First-principles data

Compound & System & Method & Remark & Result \\
\hline
amorphous Al2O3 surface bearing 7.2 OH groups per nm² & Mo(CO)6 adsorbed on a full inhibitor layer of trimethoxy(phenyl)silane (bound by SiPh(OMe)3 + H* → SiC8H11O2* + CH4O; 1.8 per nm²), less one molecule per cell,, 1.11 nm² surface unit cell & transition-state theory on ωB97M-V//r2SCAN+rVV10 & not checked against measurements; one patch of a glass that a learned potential made; the slab has a lower form; with estimated vibrations & Arrhenius activation energy of molecular desorption (250 °C) 0.82 eV; log10 of the rate constant of molecular desorption in s⁻¹ (150 °C) 7.6; log10 of the rate constant of molecular desorption in s⁻¹ (250 °C) 9.5; log10 of the rate constant of molecular desorption in s⁻¹ (350 °C) 10.8 \\
amorphous WO3, OH coverage 4.1 nm⁻² (native WOx model) & MoCl5 adsorbed on a full inhibitor layer of ethanol (bound by EtOH + OH* → C2H5O* + H2O; 3.4 per nm²), less one molecule per cell,, 1.46 nm² surface unit cell & transition-state theory on r2SCAN+rVV10 & not checked against measurements; one patch of a glass that a learned potential made; with estimated vibrations & Arrhenius activation energy of molecular desorption (400 °C) 0.99 eV; log10 of the prefactor of molecular desorption in s⁻¹ (400 °C) 17.7; log10 of the rate constant of molecular desorption in s⁻¹ (250 °C) 8.1; log10 of the rate constant of molecular desorption in s⁻¹ (400 °C) 10.3; log10 of the rate constant of molecular desorption in s⁻¹ (550 °C) 11.6 \\
amorphous SiO2 surface bearing 4.1 OH groups per nm² & bis(ethylcyclopentadienyl)ruthenium adsorbed on a full inhibitor layer of benzoic acid (bound by PhCOOH + OH* → C7H5O2* + H2O; 3.4 per nm²), 1.45 nm² surface unit cell & transition-state theory on rev-vdW-DF2//r2SCAN+rVV10 & not checked against measurements; one patch of a glass that a learned potential made; the slab has a lower form; with estimated vibrations & Arrhenius activation energy of molecular desorption (250 °C) 0.58 eV; log10 of the rate constant of molecular desorption in s⁻¹ (150 °C) 11.3; log10 of the rate constant of molecular desorption in s⁻¹ (250 °C) 12.7 \\
amorphous HfO2 with 6.7 OH per nm² & HfCl4 adsorbed on a full inhibitor layer of pivalic acid (bound by tBuCOOH + OH* → C5H9O2* + H2O; 3.3 per nm²), less one molecule per cell,, 1.19 nm² cell & transition-state theory on r2SCAN+rVV10 & not checked against measurements; one patch of a glass that a learned potential made; with estimated vibrations & Arrhenius activation energy of molecular desorption (250 °C) 1.92 eV; log10 of the prefactor of molecular desorption in s⁻¹ (250 °C) 18.2; log10 of the rate constant of molecular desorption in s⁻¹ (150 °C) -4.7; log10 of the rate constant of molecular desorption in s⁻¹ (250 °C) -0.3; log10 of the rate constant of molecular desorption in s⁻¹ (350 °C) 2.7 \\
bare W(110) slab & bis(ethylcyclopentadienyl)ruthenium adsorbed on a full inhibitor layer of aniline (bound by aniline → C6H6N* + ½ H2; 2.7 per nm²), less one molecule per cell,, 1.48 nm² surface unit cell & transition-state theory on rev-vdW-DF2//r2SCAN+rVV10 & not checked against measurements; with estimated vibrations & Arrhenius activation energy of molecular desorption (250 °C) 0.82 eV; log10 of the rate constant of molecular desorption in s⁻¹ (150 °C) 8.4; log10 of the rate constant of molecular desorption in s⁻¹ (250 °C) 10.3; log10 of the rate constant of molecular desorption in s⁻¹ (350 °C) 11.6 \\
bare Ru(0001) & bis(cyclopentadienyl)dimethylhafnium adsorbed on a full inhibitor layer of trimethoxy(propyl)silane (bound by Si(nPr)(OMe)3 → SiC6H15O3* + ½ H2; 1.9 per nm²), less one molecule per cell,, 1.57 nm² cell & transition-state theory on optB88-vdW//r2SCAN+rVV10 & not checked against measurements; with estimated vibrations & Arrhenius activation energy of molecular desorption (250 °C) 1.58 eV; log10 of the rate constant of molecular desorption in s⁻¹ (150 °C) 1.5; log10 of the rate constant of molecular desorption in s⁻¹ (250 °C) 5.1; log10 of the rate constant of molecular desorption in s⁻¹ (350 °C) 7.6 \\
clean TiN(100) & Mo(CO)6 adsorbed on a full inhibitor layer of iodoethane (bound by EtI → C2H5* + I*; 1.7 per nm²), less one molecule per cell,, 1.78 nm² surface unit cell & transition-state theory on r2SCAN+rVV10 & not checked against measurements; its electronic state is in doubt; with estimated vibrations & Arrhenius activation energy of molecular desorption (250 °C) 1.47 eV; log10 of the prefactor of molecular desorption in s⁻¹ (250 °C) 18.9; log10 of the rate constant of molecular desorption in s⁻¹ (150 °C) 1.3; log10 of the rate constant of molecular desorption in s⁻¹ (250 °C) 4.7; log10 of the rate constant of molecular desorption in s⁻¹ (350 °C) 7.0 \\
bare Mo(110) & MoO2Cl2 adsorbed on a full inhibitor layer of tris(dimethylamino)(methyl)silane (bound by SiMe(NMe2)3 → SiC5H15N2* + C2H6N*; 1.3 per nm²), less one molecule per cell,, 1.54 nm² cell & transition-state theory on r2SCAN+rVV10 & not checked against measurements; with estimated vibrations & Arrhenius activation energy of molecular desorption (400 °C) 5.20 eV; log10 of the prefactor of molecular desorption in s⁻¹ (400 °C) 18.2; log10 of the rate constant of molecular desorption in s⁻¹ (250 °C) -32.0; log10 of the rate constant of molecular desorption in s⁻¹ (400 °C) -20.8; log10 of the rate constant of molecular desorption in s⁻¹ (550 °C) -13.7 \\